First-principles data

compound	case	theory	remark	result
surface reaction CH3* + O* ⟶ CH2* + OH* on the Pt(111) slab	-	r²SCAN+rVV10//rev-vdW-DF2	not checked against measurements	ΔrE for separately adsorbed species 0.13 eV
amorphous TiO2 surface bearing 4.1 OH groups per nm²	reaction [C5H5N]H* + Hf(NMe2)4 → [C5H5N]Hf(NMe2)3* + HNMe2 (Hf(NMe2)4 = tetrakis(dimethylamido)hafnium) at a full inhibitor layer of pyridine (bound by pyridine + H* → C5H6N*; 1.4 per nm²), less one molecule per cell,, 1.46 nm² periodic slab model	r²SCAN+rVV10	not checked against measurements; a product has no bond to the surface, and might desorb; one patch of a glass that a learned potential made	reaction energy to the adsorbed products, relative to the separated reactants -1.67 eV; reaction energy from the separated reactants to the separated products -0.65 eV
otherwise pristine GaP(001)-2×4 in the mixed-dimer model	reaction H* + H* → H2(g) (recombinative desorption) at the two atoms of one dimer (Ga-H and P-H), 2.36 nm² simulation cell	r²SCAN+rVV10	not checked against measurements; the surface rearranged as it relaxed	E_rxn to fully separated products 0.58 eV; surface reaction energy excluding product desorption 0.51 eV; energy cost of desorbing the gaseous product from the surface 0.06 eV
AlN(0001) fully covered by NH2 and NH3 in a 3:1 ratio, one per top Al site	reaction Ru(cymene)(chd) → Ru(cymene)* + chd (Ru(cymene)(chd) = (1,3-cyclohexadiene)(p-cymene)ruthenium), 1.00 nm² periodic slab model	r²SCAN+rVV10	not checked against measurements; crowded by its periodic images; the polar slab has an unscreened field	reaction energy from the separated reactants to the separated products 2.02 eV
a-Zr2Al2O7	reaction Al-O + NH3 → Al-NH2 + H-O of one molecule with one Al-O bond, at one typical 1.78 Å bond of the attacked AlO5 unit, leaving O shared by 2 Al and 1 Zr, its other bonds at 95° and 136° to this one	r²SCAN+rVV10	this method missed its lab check on reaction energies; a learned potential made the glass; other bonds change too; the search is unsure in glasses with a metal; the attacked bond doesn't fully break; includes a lasting rearrangement of the glass	ΔrE relative to the infinitely separated molecule and glass, negative if exoergic 1.45 eV
a-HfAl2O5	reaction Al-O + NH3 → Al-NH2 + H-O of one molecule with one Al-O bond, avg. over 3 typical bond sites	rev-vdW-DF2 on r²SCAN+rVV10 geometries	the same calculation in r2SCAN+rVV10 missed its lab check on reaction energies; a learned potential made the glass; the search is unsure in glasses with a metal; at some sites the attacked bond doesn't fully break	ΔrE relative to the infinitely separated molecule and glass, negative if exoergic 1.90 eV
amorphous SiO2 surface bearing 4.1 OH groups per nm²	reaction O-H* + BuCCH → O-(BuCCH·H)* (BuCCH = 1-hexyne), 1.45 nm² periodic slab model	ωB97M-V//r²SCAN+rVV10	not checked against measurements; one patch of a glass that a learned potential made; the slab has a lower form	reaction energy from the separated reactants to the adsorbed products, with the surface annealed -1.64 eV
a-Si2N2O with NH2, OH and NH surface densities of 1.7, 3.4 and 3.4 nm⁻²	reaction O-H* + SnCl4 → O-SnCl3* + HCl, 1.18 nm² periodic slab model	r²SCAN+rVV10	not checked against measurements; its edge-sharing tetrahedra may be unusually reactive; one patch of a glass that a learned potential made; the slab has a lower form	reaction energy to the adsorbed products, relative to the separated reactants -0.47 eV; reaction energy from the separated reactants to the separated products -0.17 eV; reaction energy for desorption of the gaseous product 0.30 eV
the reaction Mo(NH3)F* → MoF* + NH3* on Mo/N-terminated β-Mo2N(001)	-	optB88-vdW//rev-vdW-DF2	this method puts whole depositions too far uphill; the program warned about an electronic state	ΔrE for separately adsorbed species -0.39 eV
bare Cu(111) surface	reaction RuCp2 → C10H9Ru* + H* (by C-H scission; RuCp2 = bis(cyclopentadienyl)ruthenium), 0.88 nm² periodic slab model	rev-vdW-DF2//r²SCAN+rVV10	not checked against measurements	reaction energy from the separated reactants to the adsorbed products, with the surface annealed -0.23 eV
elementary step CH2CHCH2* → CH2CH* + CH2* on Ni-terminated δ-phase Ni2Si(100) (b < a < c setting)	-	optB88-vdW//rev-vdW-DF2	not checked against measurements	ΔrE for separately adsorbed species 0.83 eV
surface reaction Ru(C2H5)* + O* ⟶ Ru(C2H4)* + OH* on the Ru(0001) slab	-	optB88-vdW//rev-vdW-DF2	this method puts whole depositions too far uphill	ΔrE for separately adsorbed species 0.51 eV
reaction TiCpCl3* → TiCpCl2* + Cl* on Si-terminated C49-TiSi2(021) (axes a < c < b)	-	r²SCAN+rVV10//rev-vdW-DF2	this method puts whole depositions too far uphill; the surface itself rearranges	ΔrE for separately adsorbed species -1.85 eV
stepped Si(001)-(2×1) with rebonded SB steps, Cl-terminated except at the reaction site	reaction Cl* + H* → HCl(g) (recombinative desorption) at two neighbouring rebonded atoms at a step's foot (Si-Cl and Si-H), 4.73 nm² simulation cell	RPBE//r²SCAN+rVV10	not checked against measurements	E_rxn to fully separated products 2.70 eV; surface reaction energy excluding product desorption 2.67 eV; energy cost of desorbing the gaseous product from the surface 0.04 eV
elementary step CCCCC* + * → CCCC* + C* on Mo(321)	-	r²SCAN+rVV10//rev-vdW-DF2	not checked against measurements	ΔrE for separately adsorbed species -0.02 eV
amorphous SiOCN with 11% H (modelled as Si40O40N18C10H14)	reaction Si-N + H2O → Si-OH + H-N of one molecule with one Si-N bond, lowest found in a search over such bonds	r²SCAN+rVV10	this method missed its lab check on reaction energies; the glass is a bond-switching model	ΔrE relative to the infinitely separated molecule and glass, negative if exoergic -1.59 eV
decomposition of surface-bound SiBr3N(CH3)2 to surface-bound N(CH3)2 and SiBr3 on silicon-terminated NbSi2(10-12)	-	optB88-vdW//rev-vdW-DF2	not checked against measurements	ΔrE for separately adsorbed species -1.10 eV
cleavage of fluorine from surface-bound CH3F, with CH3 and F both staying adsorbed, on tetragonal WSi2(112) terminated by silicon	-	optB88-vdW//rev-vdW-DF2	not checked against measurements	ΔrE for separately adsorbed species -3.11 eV
amorphous Si3N4 with 4.3 NH2 and 4.3 NH per nm²	reaction HexSH → C6H13S* + H* (by S-H scission, opening one of the surface's Si-N bonds; HexSH = hexanethiol), 1.16 nm² cell	ωB97M-V//r²SCAN+rVV10	not checked against measurements; its edge-sharing tetrahedra may be unusually reactive; one patch of a glass that a learned potential made; the slab has a lower form	reaction energy to the adsorbed products, relative to the separated reactants -0.91 eV
CH2(a) → CH(a) + H(a) on CoSi(100)-Co/Si	-	rev-vdW-DF2	not checked against measurements	ΔrE for separately adsorbed species 0.20 eV
AlCl2(a) → AlCl(a) + Cl(a) on Al3Sc(111)-Al/Sc	-	rev-vdW-DF2	this method puts whole depositions too far uphill	ΔrE for separately adsorbed species -0.07 eV
non-crystalline SiC hydrogenated to 42 at.% H (cell formula Si40C44H60)	reaction Si-H + HF → Si-F + H2 of one molecule with one Si-H bond, for a single site chosen for its low-energy product, bond length 1.5 Å, the Si under attack bound to 1 H and 3 C and the departing H to 1 Si	rev-vdW-DF2 on r²SCAN+rVV10 geometries	the same calculation in r2SCAN+rVV10 missed its lab check on reaction energies; the glass is a bond-switching model	reaction energy (relative to the gas-phase molecule and pristine glass, by-product in the gas phase, negative if exothermic) -1.44 eV
adsorbate-free Si(001)-(2×1)	reaction BH3(g) → BH2* + H* (dissociative adsorption; BH2 goes to the As atom and H to the Si atom) at the two atoms of one dimer (bare Si and bare As), 2.36 nm² simulation cell	r²SCAN+rVV10	not checked against measurements	reaction energy for the lowest-energy site found, from separated reactants to product -1.15 eV
the reaction O2* → 2 O* on Al/Ir-terminated IrAl(110)	-	rev-vdW-DF2	not checked against measurements	ΔrE for separately adsorbed species -4.30 eV
decomposition of adsorbed Al(CH3)Cl2 to adsorbed AlCl2 and adsorbed CH3 on the W(110) surface	-	rev-vdW-DF2	this method puts whole depositions too far uphill; a pose with a barely broken bond is lower	ΔrE for separately adsorbed species -0.13 eV
decomposition of surface-bound NCCN to surface-bound CCN and nitrogen adatom on Rh(211)	-	optB88-vdW//rev-vdW-DF2	not checked against measurements	ΔrE for separately adsorbed species -0.80 eV
the reaction Mo(CO)5* → Mo(CO)4* + CO* on Si-terminated Mo3Si(110)	-	r²SCAN+rVV10//rev-vdW-DF2	this method puts whole depositions too far uphill; a bond is so stretched that an adsorbate may be little more than its pieces	ΔrE for separately adsorbed species -0.93 eV
AlH2(CH3)(ads) → AlH2(ads) + CH3(ads) on mixed-terminated (Al/Co) CoAl(110)	-	optB88-vdW//rev-vdW-DF2	this method puts whole depositions too far uphill	ΔrE for separately adsorbed species 0.63 eV
clean germanium (100) surface with p(2×2) ordering of buckled dimers	reaction BCl3 → BCl2* + Cl*, 1.28 nm² periodic slab model	rev-vdW-DF2//r²SCAN+rVV10	not checked against measurements	reaction energy to the adsorbed products, relative to the separated reactants -1.03 eV
Si22C22O33H66 supercell representing low-k OSG (SiCOH) with one terminal methyl per Si	reaction Si-CH3 + H2O → Si-OH + CH4 of one molecule with one Si-CH3 bond, at a typical Si–C linkage of 1.84 Å, target Si bonded to 3 O and 1 C, leaving C to 3 H and 1 Si, with Si–C–X angles of 111°, 111° and 111°	r²SCAN on r²SCAN+rVV10 geometries	the same calculation in r2SCAN+rVV10 missed its lab check on reaction energies; the glass is a bond-switching model	reaction energy (relative to the gas-phase molecule and pristine glass, by-product in the gas phase, negative if exothermic) -1.29 eV
BN_ad → B_ad + N_ad on RhSi(011) (MnP-type, Si-terminated, axes b < a < c)	-	optB88-vdW//rev-vdW-DF2	not checked against measurements	ΔrE for separately adsorbed species 2.13 eV
reaction AlH(Cp)* → Al(Cp)* + H* on Al-terminated θ-CuAl2(001)	-	RPBE//rev-vdW-DF2	this method puts whole depositions too far uphill	ΔrE for separately adsorbed species 0.19 eV